Task: estimate the r2SCAN result for CdCuAgSc in F-43m.
Answer: mean atomic volume 17.5 Å³/atom

Q: What does PBEsol give for Si2C3 in I-4m2?
A: The mean atomic volume is 9.4 Å³/atom.